Relaxed structures from a DFT study of these cases:
- an O vacancy with 2 N in place of 2 O beside it near the interface of orthorhombic Hf0.5Zr0.5O2(100) on amorphous Al2O3
- an O vacancy near the interface of orthorhombic Hf0.5Zr0.5O2(100) on amorphous Al2O3

They can include metastable forms and reference structures, such as a clean host or a free molecule. Learned potentials proposed many of the starting structures, and made any amorphous part.

A periodic cell (Al54Hf25N2O178Zr25, charge +4), relaxed in r2SCAN:
284
Lattice="11.3069 0 0 0.0483 11.343 0 0 0 24.4208" pbc="T T T"
O 6.193 1.571 0.117
O 7.106 3.964 0.085
O 3.621 8.175 0.09
O 7.482 8.718 0.131
O 4.497 10.742 0.081
O 1.41 3.405 0.19
O 4.678 4.47 0.234
O 8.645 6.124 0.236
O 8.909 2.154 0.45
O 10.067 10.116 0.368
O 1.814 10.996 0.522
O 11.149 6.487 0.555
Zr 6.414 11.071 0.947
Zr 4.135 6.386 1.053
Zr 1.9 1.643 1.157
Zr 8.844 4.251 1.19
Zr 11.083 8.38 1.236
Hf 1.073 5.064 1.432
Hf 3.24 9.725 1.447
Hf 9.853 0.631 1.544
Hf 5.521 3.027 1.464
Hf 7.528 7.227 1.517
O 3.781 1.806 1.819
O 8.162 10.942 1.977
O 10.641 4.039 2.09
O 1.532 8.608 2.074
O 5.906 6.184 2.244
O 9.432 7.927 2.429
O 0.388 1.142 2.508
O 2.785 5.643 2.538
O 5.067 10.213 2.474
O 7.285 3.409 2.587
O 6.053 1.205 2.721
O 3.849 7.998 2.72
O 1.62 3.391 2.795
O 8.342 5.673 2.818
O 10.575 10.26 2.831
O 0.366 6.387 3.135
O 7.08 8.549 3.126
O 2.624 10.949 3.112
O 9.361 1.771 3.211
O 4.856 3.934 3.226
Zr 4.323 0.651 3.708
Zr 8.788 9.678 3.695
Zr 11.121 2.906 3.782
Zr 2.093 7.433 3.777
Zr 6.563 5.13 3.862
Hf 7.526 1.85 4.077
Hf 3.052 4.097 4.107
Hf 9.858 6.385 4.063
Hf 5.3 8.668 4.07
Hf 0.785 10.914 4.076
O 3.149 2.031 4.638
O 7.683 11.121 4.638
O 9.969 4.353 4.673
O 5.416 6.629 4.706
O 0.922 8.875 4.659
O 0.119 1.288 5.14
O 2.389 5.833 5.146
O 9.185 8.111 5.102
O 4.657 10.402 5.127
O 6.901 3.542 5.217
O 5.776 1.313 5.407
O 1.272 3.569 5.404
O 8.056 5.852 5.39
O 3.512 8.142 5.366
O 10.313 10.394 5.401
O 8.819 2.046 5.826
O 11.095 6.589 5.826
O 6.578 8.864 5.826
O 2.052 11.1 5.828
O 4.314 4.298 5.857
Zr 1.937 1.808 6.378
Zr 8.704 4.105 6.392
Zr 4.216 6.377 6.377
Zr 10.973 8.655 6.36
Zr 6.471 10.908 6.376
Hf 9.951 0.644 6.682
Hf 0.928 5.163 6.691
Hf 7.737 7.44 6.695
Hf 3.233 9.721 6.702
Hf 5.466 2.887 6.76
O 3.751 1.739 7.316
O 10.542 4.029 7.296
O 6.063 6.288 7.27
O 1.495 8.612 7.339
O 8.293 10.855 7.306
O 2.689 5.697 7.737
O 0.413 1.152 7.753
O 7.244 3.408 7.815
O 9.497 7.967 7.775
O 5.004 10.221 7.808
O 1.576 3.415 8.038
O 8.416 5.693 7.994
O 3.896 7.958 7.953
O 10.661 10.2 7.997
O 6.074 1.176 8.136
O 9.356 1.763 8.489
O 4.872 4.064 8.475
O 0.339 6.331 8.478
O 7.158 8.557 8.487
O 2.638 10.854 8.461
Zr 2.096 7.42 8.938
Zr 11.042 2.923 9.013
Zr 6.606 5.169 8.995
Zr 8.851 9.743 8.994
Zr 4.295 0.603 9.065
Hf 3.046 4.119 9.285
Hf 9.834 6.393 9.325
Hf 5.344 8.637 9.329
Hf 0.753 10.99 9.256
Hf 7.57 1.861 9.437
O 5.421 6.604 9.848
O 3.292 2.135 9.95
O 9.959 4.369 9.966
O 7.694 11.146 9.977
O 1.171 9 10.177
O 2.384 5.804 10.288
O 0.099 1.318 10.354
O 6.881 3.59 10.434
O 9.23 8.133 10.437
O 3.52 8.067 10.494
O 4.661 10.328 10.54
O 8.05 5.862 10.587
O 10.288 10.462 10.567
O 1.282 3.603 10.688
O 2.084 11.263 10.948
O 5.786 1.303 10.952
O 6.62 8.819 11.146
O 8.846 2.044 11.162
O 4.294 4.375 11.171
O 11.108 6.654 11.183
Zr 1.899 1.801 11.515
Zr 4.163 6.393 11.543
Zr 10.933 8.771 11.623
Hf 2.819 9.581 11.643
Zr 8.658 4.127 11.671
Zr 6.548 10.777 11.672
Hf 0.923 5.195 11.898
Hf 7.879 7.359 11.959
Hf 10.057 0.678 12.123
Hf 5.315 2.951 12.051
O 5.959 6.545 12.467
O 10.546 4.169 12.589
O 3.521 2.053 12.727
O 2.48 6.191 12.787
O 1.402 8.511 12.834
O 8.412 10.765 12.78
O 0.458 1.625 12.939
O 7.075 3.228 12.995
N 4.075 8.332 13.03
O 11.077 10.368 13.046
O 9.612 8.065 13.142
O 8.311 5.658 13.179
O 5.609 11.015 13.517
O 2.727 10.626 13.558
O 9.509 1.999 13.802
O 1.488 3.936 13.821
O 7.32 8.338 13.81
Al 11.059 2.997 13.858
Al 5.878 7.433 13.984
Al 8.696 9.517 14.102
Al 2.975 2.914 14.181
O 4.453 3.871 14.169
Al 1.857 7.151 14.158
N 4.519 8.677 14.16
Al 1.154 9.995 14.159
Al 7.999 2.644 14.336
O 0.265 6.31 14.504
Al 4.045 10.491 14.732
Al 10.149 7.345 14.755
Al 7.761 5.572 14.859
Al 6.439 0.074 14.987
O 5.984 6.038 15.036
Al 4.426 5.16 15.316
O 2.762 5.92 15.335
O 1.537 8.487 15.277
O 7.1 1.615 15.354
Al 1.031 4.893 15.435
O 10.084 9.038 15.371
O 7.79 10.335 15.415
O 2.357 2.092 15.511
O 10.955 3.712 15.524
O 8.226 3.992 15.455
O 0.752 11.012 15.611
O 8.872 6.632 15.715
O 4.975 0.148 15.9
O 3.283 9.942 16.302
Al 1.589 0.957 16.512
Al 9.574 3.748 16.637
Al 11.053 9.937 16.595
Al 2.269 8.681 16.91
Al 7.353 1.88 17.094
O 4.381 4.915 17.06
Al 8.227 10.145 17.108
O 1.185 5.174 17.235
O 9.096 2.172 17.293
Al 4.3 10.952 17.444
O 6.848 6.215 17.532
O 9.829 10.784 17.497
Al 8.717 6.755 17.622
O 7.908 8.498 17.612
O 7.256 0.208 17.732
O 6.433 3.128 17.727
Al 2.871 5.689 17.652
O 2.741 0.564 17.824
O 0.421 1.388 17.773
O 9.578 5.054 17.768
O 3.058 7.421 17.826
O 0.823 9.227 17.818
O 5.319 9.354 17.768
Al 6.276 7.886 17.903
Al 5.919 4.724 17.957
O 10.361 7.306 18.08
Al 10.087 1.07 18.351
Al 11.252 5.761 18.462
O 4.988 0.068 19.075
Al 1.619 1.084 19.168
Al 11.335 8.331 19.241
O 3.128 5.427 19.434
O 1.056 6.895 19.42
Al 6.957 0.12 19.467
O 5.602 7.65 19.555
Al 5.052 9.405 19.571
O 1.695 2.865 19.731
O 5.837 4.88 19.71
O 10.219 2.176 19.797
O 8.198 6.612 19.794
O 8.863 0.221 19.893
Al 2.761 7.264 19.853
O 3.317 9.103 19.909
O 10.832 4.802 19.958
O 0.51 11.162 19.952
O 9.862 8.87 20.189
O 6.829 1.634 20.316
O 4.445 2.791 20.319
O 8.096 3.721 20.328
Al 3.067 3.89 20.29
Al 0.122 3.231 20.448
Al 9.114 5.104 20.367
Al 6.466 6.366 20.357
O 6.552 10.041 20.358
O 2.735 0.523 20.483
Al 4.411 1.037 20.451
Al 8.626 2.013 20.633
Al 6.247 3.344 20.573
Al 2.076 10.219 20.742
Al 10.262 10.579 20.663
O 0.91 8.868 20.925
Al 8.975 7.69 21.266
O 3.037 7.159 21.772
O 4.999 0.268 21.948
O 9.247 5.987 21.862
O 2.535 4.292 21.968
O 0.243 2.766 22.147
O 6.368 6.224 22.08
O 7.745 8.67 22.066
Al 6.34 10.29 22.105
O 6.242 3.467 22.344
O 8.766 2.081 22.39
Al 0.302 8.137 22.419
O 2.784 10.102 22.411
O 10.325 10.603 22.398
O 0.472 6.377 22.471
O 5.296 8.876 22.495
Al 2.126 5.895 22.666
Al 3.597 8.559 22.786
Al 1.814 2.98 22.95
O 9.902 8.054 22.941
Al 3.65 0.135 23.12
Al 6.569 7.766 23.114
O 2.751 1.597 23.397
Al 10.207 2.48 23.428
Al 6.037 4.949 23.433
Al 8.839 9.601 23.431
O 7.452 10.889 23.363
Al 7.36 2.453 23.484
Al 10.113 6.012 23.453
O 0.834 8.972 23.837
Al 0.257 10.711 23.818
O 10.077 4.217 23.856
O 11.145 1.124 24.262
O 5.93 6.668 24.343
O 2.412 5.838 24.389

A periodic cell (Al54Hf25N2O178Zr25, charge +2, net moment 2 μB), relaxed in r2SCAN:
284
Lattice="11.3069 0 0 0.0483 11.343 0 0 0 24.4208" pbc="T T T"
O 6.208 1.572 0.115
O 7.101 3.957 0.089
O 3.622 8.179 0.106
O 7.49 8.71 0.115
O 4.487 10.758 0.093
O 1.394 3.406 0.173
O 4.685 4.469 0.231
O 8.616 6.126 0.154
O 10.067 10.091 0.369
O 8.936 2.168 0.457
O 11.123 6.45 0.517
O 1.807 10.986 0.524
Zr 6.42 11.067 0.934
Zr 4.137 6.379 1.046
Zr 1.908 1.644 1.142
Zr 8.864 4.265 1.144
Zr 11.089 8.33 1.213
Hf 1.072 5.064 1.413
Hf 9.86 0.621 1.537
Hf 5.537 3.027 1.464
Hf 7.536 7.219 1.493
Hf 3.241 9.725 1.454
O 3.784 1.806 1.815
O 8.164 10.942 1.969
O 10.648 4.017 2.063
O 1.537 8.586 2.057
O 5.921 6.175 2.23
O 9.435 7.922 2.413
O 0.4 1.135 2.496
O 2.79 5.634 2.528
O 5.078 10.204 2.474
O 7.305 3.405 2.583
O 6.058 1.207 2.724
O 3.854 7.992 2.729
O 1.627 3.387 2.787
O 8.364 5.672 2.786
O 10.574 10.268 2.838
O 0.366 6.386 3.107
O 7.088 8.536 3.112
O 2.634 10.934 3.122
O 9.377 1.753 3.213
O 4.871 3.934 3.224
Zr 4.339 0.636 3.717
Zr 8.797 9.665 3.69
Zr 11.133 2.893 3.774
Zr 2.102 7.422 3.775
Zr 6.585 5.124 3.854
Hf 7.543 1.845 4.079
Hf 3.064 4.084 4.106
Hf 9.868 6.376 4.06
Hf 5.314 8.652 4.074
Hf 0.791 10.902 4.079
O 3.167 2.017 4.636
O 0.928 8.862 4.636
O 7.698 11.109 4.63
O 9.984 4.342 4.659
O 5.426 6.609 4.701
O 0.138 1.279 5.136
O 2.403 5.821 5.135
O 9.201 8.101 5.092
O 4.675 10.387 5.128
O 6.918 3.537 5.213
O 5.799 1.3 5.411
O 1.294 3.552 5.405
O 8.078 5.841 5.38
O 3.538 8.127 5.376
O 10.34 10.381 5.41
O 8.833 2.031 5.832
O 11.112 6.57 5.812
O 6.602 8.848 5.82
O 2.068 11.079 5.842
O 4.327 4.28 5.857
Zr 1.945 1.789 6.393
Zr 8.73 4.09 6.403
Zr 4.222 6.361 6.394
Zr 10.997 8.639 6.368
Zr 6.504 10.892 6.382
Hf 9.977 0.625 6.701
Hf 0.945 5.147 6.701
Hf 7.758 7.424 6.704
Hf 3.252 9.698 6.716
Hf 5.486 2.878 6.764
O 3.775 1.705 7.316
O 10.569 3.983 7.295
O 6.079 6.268 7.26
O 1.527 8.579 7.282
O 8.313 10.831 7.304
O 2.712 5.659 7.723
O 0.443 1.113 7.752
O 7.263 3.407 7.809
O 9.519 7.956 7.771
O 5.037 10.204 7.815
O 1.599 3.381 8.049
O 8.444 5.682 7.992
O 3.893 7.956 7.992
O 10.661 10.203 8.002
O 6.114 1.17 8.137
O 9.386 1.756 8.495
O 4.887 4.025 8.486
O 0.357 6.281 8.458
O 7.166 8.534 8.485
O 2.678 10.811 8.515
Zr 11.082 2.879 9.037
Zr 6.622 5.166 9.008
Zr 2.086 7.411 8.981
Zr 8.883 9.714 9.03
Zr 4.351 0.578 9.059
Hf 3.061 4.083 9.308
Hf 9.87 6.395 9.348
Hf 0.797 10.863 9.286
Hf 5.361 8.617 9.356
Hf 7.609 1.856 9.454
O 5.384 6.592 9.817
O 0.912 8.836 9.919
O 3.289 2.046 9.962
O 10.015 4.356 9.977
O 7.738 11.152 9.959
O 0.182 1.234 10.336
O 2.412 5.779 10.258
O 6.926 3.583 10.421
O 9.259 8.122 10.438
O 8.069 5.857 10.559
O 3.494 8.113 10.622
O 4.736 10.347 10.576
O 10.302 10.452 10.624
O 1.322 3.535 10.724
O 5.837 1.303 10.991
O 6.677 8.844 11.108
O 8.909 2.026 11.171
O 4.324 4.34 11.159
O 11.111 6.619 11.203
O 2.05 10.984 11.15
Zr 1.913 1.645 11.504
Zr 4.154 6.368 11.575
Zr 11.037 8.769 11.641
Zr 8.672 4.128 11.662
Zr 6.64 10.781 11.689
Hf 0.887 5.131 11.926
Hf 7.9 7.356 11.97
Hf 3.267 9.606 12.016
Hf 5.307 2.938 12.105
Hf 10.098 0.652 12.18
O 5.99 6.595 12.369
O 10.524 4.128 12.632
O 3.505 1.989 12.729
O 2.459 6.067 12.741
O 1.518 8.603 12.756
O 8.46 10.761 12.783
O 0.49 1.651 12.957
O 7.112 3.205 12.977
O 8.35 5.654 13.137
O 9.646 8.078 13.149
O 11.121 10.373 13.116
N 3.972 7.983 13.43
O 5.637 10.858 13.511
O 7.314 8.313 13.774
O 2.915 10.544 13.834
O 9.539 1.963 13.877
Al 11.057 3.006 13.942
O 1.453 3.924 13.87
Al 5.718 7.514 13.932
O 4.449 3.811 14.091
Al 2.203 7.244 14.086
Al 8.709 9.484 14.102
Al 2.938 2.885 14.169
Al 1.228 9.978 14.194
Al 8.017 2.646 14.349
O 0.37 6.386 14.445
Al 7.773 5.62 14.808
Al 10.224 7.34 14.755
O 6.008 5.971 14.869
Al 6.414 0.059 14.983
Al 4.195 10.166 15.026
Al 4.488 5.12 15.233
O 7.053 1.628 15.327
O 2.818 5.86 15.334
O 1.614 8.485 15.278
O 8.187 4.024 15.429
Al 1.036 4.989 15.402
N 5.327 8.663 15.421
O 10.105 9.027 15.397
O 7.849 10.404 15.374
O 2.341 2.125 15.539
O 10.887 3.86 15.586
O 0.801 11.012 15.635
O 8.947 6.587 15.731
O 5 0.109 15.976
Al 1.626 0.964 16.538
O 3.264 9.943 16.533
Al 11.071 9.955 16.586
Al 9.46 3.885 16.701
O 4.437 4.844 16.973
Al 2.249 8.633 16.957
Al 7.346 1.907 17.07
Al 6.172 8.114 17.086
Al 8.28 10.224 17.067
O 1.218 5.246 17.221
O 9.097 2.225 17.262
O 6.673 6.405 17.437
O 7.898 8.562 17.42
Al 2.961 5.663 17.535
O 9.87 10.837 17.482
Al 4.319 11.015 17.57
O 7.3 0.244 17.725
O 6.474 3.182 17.703
Al 8.6 6.828 17.71
O 0.438 1.407 17.78
O 3.162 7.387 17.758
O 0.768 9.165 17.812
O 2.761 0.64 17.872
Al 5.962 4.794 17.894
O 9.064 5.029 17.983
O 5.36 9.406 17.951
O 10.364 7.15 18.25
Al 10.09 1.127 18.312
Al 0.249 5.858 18.596
O 5.06 0.305 19.045
Al 1.625 1.106 19.193
O 3.145 5.361 19.335
Al 0.066 8.341 19.303
Al 6.89 0.135 19.447
O 1.258 7.015 19.468
O 1.698 2.866 19.749
O 5.885 4.88 19.652
O 8.015 6.766 19.71
Al 5.044 9.209 19.652
O 10.216 2.176 19.791
O 10.893 4.774 19.811
Al 3.09 7.251 19.796
O 8.848 0.218 19.906
O 5.035 7.463 19.866
O 3.26 9.208 19.859
Al 9.078 5.129 19.987
O 0.522 11.192 19.968
O 9.836 8.899 20.133
O 8.121 3.718 20.332
Al 3.077 3.888 20.268
Al 6.331 6.408 20.329
O 6.844 1.636 20.359
O 4.466 2.833 20.368
Al 0.116 3.234 20.433
O 6.472 10.034 20.352
O 2.745 0.558 20.525
Al 4.423 1.083 20.476
Al 6.287 3.365 20.548
Al 8.624 2.006 20.632
Al 10.259 10.588 20.654
Al 2.067 10.245 20.751
O 0.834 8.945 20.966
Al 8.919 7.693 21.149
O 9.325 5.993 21.589
O 3.049 7.179 21.801
O 5.003 0.294 21.974
O 2.535 4.306 21.951
O 7.745 8.69 22.041
O 0.241 2.772 22.135
O 6.412 6.224 22.071
Al 6.329 10.308 22.105
O 6.259 3.485 22.335
O 8.764 2.053 22.395
O 0.473 6.362 22.441
Al 0.279 8.12 22.409
O 2.781 10.104 22.424
O 10.288 10.58 22.401
O 5.298 8.895 22.526
Al 2.133 5.912 22.646
Al 3.596 8.563 22.802
Al 1.816 2.991 22.93
O 9.876 7.998 22.909
Al 3.643 0.141 23.119
Al 6.579 7.766 23.096
Al 10.066 6.006 23.302
O 2.745 1.606 23.405
Al 10.203 2.473 23.409
Al 6.053 4.96 23.42
Al 8.844 9.586 23.402
O 7.446 10.883 23.371
Al 7.351 2.461 23.457
O 10.036 4.225 23.781
O 0.817 8.95 23.829
Al 0.243 10.69 23.814
O 11.142 1.107 24.241
O 5.918 6.675 24.327
O 2.41 5.839 24.377

A periodic cell (Al54Hf25N2O178Zr25, charge +3, net moment 1 μB), relaxed in r2SCAN:
284
Lattice="11.3069 0 0 0.0483 11.343 0 0 0 24.4208" pbc="T T T"
O 6.202 1.568 0.105
O 7.124 3.958 0.067
O 3.634 8.164 0.087
O 7.495 8.714 0.143
O 4.514 10.736 0.086
O 1.429 3.398 0.184
O 4.695 4.464 0.233
O 8.661 6.112 0.243
O 10.084 10.107 0.371
O 8.935 2.142 0.459
O 1.835 10.984 0.523
O 11.164 6.478 0.557
Zr 6.433 11.067 0.953
Zr 4.15 6.375 1.057
Zr 1.919 1.636 1.153
Zr 8.859 4.233 1.194
Zr 11.103 8.372 1.242
Hf 1.089 5.054 1.432
Hf 9.875 0.617 1.548
Hf 5.537 3.017 1.463
Hf 7.544 7.212 1.526
Hf 3.262 9.711 1.454
O 3.798 1.792 1.816
O 8.185 10.929 1.979
O 10.661 4.024 2.089
O 1.559 8.582 2.069
O 5.925 6.161 2.246
O 9.454 7.91 2.432
O 0.416 1.122 2.508
O 2.806 5.622 2.535
O 5.093 10.192 2.476
O 7.305 3.39 2.574
O 6.074 1.187 2.704
O 3.871 7.982 2.73
O 1.641 3.375 2.791
O 8.361 5.656 2.825
O 10.604 10.238 2.829
O 0.39 6.366 3.136
O 7.104 8.526 3.138
O 2.651 10.919 3.122
O 9.391 1.756 3.211
O 4.876 3.912 3.228
Zr 4.353 0.624 3.716
Zr 8.821 9.652 3.706
Zr 11.151 2.883 3.785
Zr 2.119 7.408 3.787
Zr 6.579 5.115 3.873
Hf 7.552 1.827 4.07
Hf 3.073 4.071 4.113
Hf 9.883 6.362 4.072
Hf 5.326 8.639 4.092
Hf 0.814 10.884 4.083
O 3.169 2.001 4.637
O 0.946 8.844 4.648
O 7.708 11.099 4.633
O 9.997 4.327 4.668
O 5.432 6.601 4.713
O 0.15 1.26 5.139
O 2.412 5.808 5.146
O 9.211 8.084 5.105
O 4.683 10.374 5.141
O 6.935 3.515 5.199
O 5.79 1.292 5.366
O 1.303 3.538 5.41
O 8.082 5.825 5.397
O 3.551 8.11 5.398
O 10.349 10.361 5.394
O 8.841 2.011 5.824
O 11.118 6.553 5.83
O 6.605 8.833 5.836
O 2.077 11.056 5.847
O 4.342 4.278 5.85
Zr 1.951 1.77 6.391
Zr 8.751 4.077 6.395
Zr 4.222 6.348 6.412
Zr 11.012 8.62 6.372
Zr 6.501 10.888 6.376
Hf 9.984 0.605 6.688
Hf 5.499 2.864 6.729
Hf 0.963 5.135 6.71
Hf 7.757 7.409 6.711
Hf 3.255 9.677 6.744
O 3.785 1.708 7.313
O 10.581 3.983 7.299
O 6.075 6.252 7.267
O 1.539 8.538 7.304
O 8.329 10.79 7.29
O 2.727 5.634 7.739
O 0.448 1.1 7.75
O 7.265 3.398 7.778
O 9.523 7.937 7.777
O 5.049 10.177 7.84
O 6.151 1.134 8.02
O 1.603 3.362 8.049
O 8.449 5.662 7.997
O 10.681 10.173 7.984
O 3.888 7.941 8.051
O 9.403 1.748 8.467
O 4.903 3.972 8.489
O 0.375 6.264 8.478
O 7.161 8.489 8.513
O 2.684 10.804 8.501
Zr 4.38 0.58 9.02
Zr 11.082 2.875 9.035
Zr 6.632 5.149 9.001
Zr 2.093 7.374 9.015
Zr 8.888 9.688 9.004
Hf 3.082 3.999 9.309
Hf 9.873 6.368 9.346
Hf 0.802 10.878 9.263
Hf 7.6 1.882 9.367
Hf 5.363 8.577 9.412
O 5.37 6.53 9.842
O 7.74 11.161 9.912
O 3.213 1.978 9.952
O 10 4.344 9.972
O 0.981 8.848 9.952
O 0.153 1.23 10.341
O 2.453 5.706 10.276
O 6.997 3.588 10.368
O 9.282 8.105 10.436
O 8.06 5.879 10.575
O 4.712 10.337 10.599
O 10.294 10.44 10.575
O 5.787 1.336 10.686
O 1.306 3.517 10.74
O 3.533 8.044 10.756
O 8.85 2.007 11.142
O 6.714 8.862 11.119
O 2.038 11.002 11.097
O 4.37 4.184 11.199
O 11.153 6.621 11.186
Zr 1.879 1.649 11.54
Zr 4.16 6.177 11.578
Zr 11.019 8.763 11.606
Zr 6.647 10.852 11.58
Zr 8.633 4.129 11.658
Hf 0.904 5.128 11.931
Hf 7.914 7.384 11.973
Hf 3.161 9.631 11.966
Hf 10.03 0.653 12.118
Hf 5.328 2.686 12.144
O 5.903 6.734 12.39
O 10.504 4.16 12.606
O 8.44 10.711 12.711
O 3.449 2.034 12.783
O 2.467 6.119 12.775
O 1.494 8.6 12.799
O 0.406 1.626 12.942
O 7.067 3.25 12.97
O 8.255 5.663 13.138
O 9.663 8.067 13.129
O 11.014 10.358 13.079
O 5.867 0.556 13.205
N 4.616 9.119 13.717
O 2.602 10.783 13.715
O 9.449 2.005 13.838
O 1.438 3.942 13.829
O 7.374 8.3 13.845
Al 11.009 2.995 13.876
Al 5.764 7.631 13.902
N 3.891 7.901 13.947
Al 2.032 7.252 14.137
Al 8.688 9.533 14.083
Al 2.942 2.976 14.205
O 4.427 3.923 14.181
Al 1.053 10.039 14.184
Al 7.955 2.717 14.363
O 0.329 6.37 14.454
Al 10.224 7.403 14.741
Al 7.731 5.701 14.825
Al 6.39 0.268 14.854
Al 3.847 10.402 14.863
O 5.981 6.194 14.986
Al 4.451 5.27 15.274
O 1.395 8.535 15.303
O 7.711 10.46 15.306
O 7.024 1.754 15.437
Al 1.004 4.951 15.41
O 2.726 5.887 15.409
O 10.013 9.098 15.391
O 10.909 3.767 15.518
O 8.17 4.097 15.451
O 2.323 2.178 15.555
O 0.705 11.065 15.65
O 8.943 6.655 15.685
O 4.921 0.079 15.766
O 3.255 9.861 16.404
Al 1.556 1.017 16.519
Al 9.526 3.825 16.617
Al 11.005 9.978 16.614
Al 2.153 8.653 16.938
O 4.434 4.989 17.029
Al 8.173 10.213 17.001
Al 7.333 1.94 17.151
O 1.136 5.189 17.236
O 9.077 2.243 17.3
Al 4.31 10.956 17.435
O 6.887 6.247 17.518
O 7.915 8.552 17.532
O 9.768 10.855 17.464
Al 2.856 5.684 17.562
Al 8.738 6.795 17.554
O 7.225 0.247 17.726
O 2.744 0.584 17.792
O 0.41 1.407 17.802
O 9.543 5.091 17.792
O 2.987 7.416 17.833
O 5.342 9.379 17.752
O 6.419 3.155 17.856
Al 6.307 7.915 17.884
O 0.759 9.268 17.858
Al 5.93 4.777 17.963
O 10.354 7.328 18.088
Al 10.061 1.117 18.333
Al 11.237 5.772 18.471
O 4.982 0.072 19.063
Al 1.625 1.082 19.171
Al 11.308 8.34 19.269
O 3.102 5.414 19.378
Al 6.973 0.115 19.467
O 1.022 6.903 19.453
O 5.603 7.668 19.526
Al 5.043 9.413 19.553
O 1.688 2.857 19.737
O 5.821 4.927 19.72
O 10.202 2.18 19.805
O 8.182 6.646 19.83
Al 2.747 7.244 19.814
O 8.851 0.226 19.904
O 3.31 9.098 19.896
O 10.82 4.798 19.959
O 0.52 11.175 19.976
O 9.846 8.886 20.206
O 6.817 1.63 20.323
O 4.441 2.799 20.302
O 8.085 3.729 20.321
Al 3.06 3.895 20.264
Al 4.427 1.044 20.45
Al 0.114 3.23 20.449
Al 9.099 5.119 20.353
Al 6.457 6.402 20.37
O 6.543 10.041 20.353
O 2.753 0.516 20.47
Al 6.24 3.361 20.532
Al 8.612 2.022 20.639
Al 2.079 10.218 20.742
Al 10.262 10.595 20.672
O 0.898 8.882 20.939
Al 8.968 7.69 21.277
O 3.04 7.152 21.757
O 5.007 0.266 21.948
O 9.254 5.981 21.866
O 2.537 4.289 21.954
O 0.245 2.758 22.147
O 6.363 6.241 22.091
O 7.743 8.679 22.077
Al 6.349 10.283 22.104
O 6.237 3.477 22.32
O 8.764 2.086 22.393
Al 0.304 8.129 22.422
O 2.794 10.097 22.408
O 10.321 10.611 22.408
O 0.479 6.37 22.476
O 5.299 8.874 22.5
Al 2.135 5.89 22.66
Al 3.6 8.547 22.78
Al 1.822 2.973 22.939
O 9.905 8.052 22.942
Al 3.662 0.125 23.125
Al 6.574 7.773 23.132
O 2.761 1.589 23.387
Al 10.212 2.469 23.434
Al 6.046 4.95 23.427
Al 8.85 9.601 23.436
O 7.459 10.885 23.367
Al 7.344 2.459 23.458
Al 10.122 5.999 23.456
O 0.844 8.964 23.836
Al 0.271 10.703 23.819
O 10.092 4.207 23.859
O 11.166 1.115 24.261
O 2.428 5.83 24.383
O 5.947 6.665 24.356
